DFT results

With DFT-PBEsol, we obtain for CsFe₂SiAs (#107) ((001) plane strained biaxially by +1.5%) a density of states within about 0.2 eV of the Fermi level of 0.975 states/eV per atom, a spin polarisation near the Fermi level of -72.17 %, a largest spin moment on one atom of 1.308 μB, an energy relative to the unstrained cell of 1.659 meV/atom and a mean in-plane stress, positive in tension of 0.737 GPa.
Calculations on RuNiSi2 (P4/mmm) (at 6 GPa) with DFT-PBEsol yield a density of states within about 0.2 eV of the Fermi level of 0.317 states/eV per atom and a mean Fermi velocity of 4.963 10⁵ m/s.
With r²SCAN+D3(BJ), we obtain for In2Sb2SeTe5 (Cm) a density of states within about 0.2 eV of the Fermi level of 0.225 states/eV per atom.
With DFT (LDA), we obtain for ScAu₂P₂As (#187) a density of states within about 0.2 eV of the Fermi level of 0.300 states/eV per atom.
Calculations on HgZn₂Se₃ (#71) (at 2.5 GPa) with DFT-PBEsol yield a density of states within about 0.2 eV of the Fermi level of 0.360 states/eV per atom.
Calculations on Th₂SbN₂ (#139) ((001) plane strained biaxially by -3%) with DFT-r2SCAN yield a density of states within about 0.2 eV of the Fermi level of 0.168 states/eV per atom, an energy relative to the unstrained cell of 26.21 meV/atom and a mean in-plane stress, positive in tension of -6.318 GPa.
Calculations on WPCl (P-6m2) with optB88-vdW yield a density of states within about 0.2 eV of the Fermi level of 0.641 states/eV per atom.
With DFT-r2SCAN, we obtain for Ag₄CuNiSn₂ (#6) ((001) plane strained biaxially by -3.6%) a density of states within about 0.2 eV of the Fermi level of 0.358 states/eV per atom.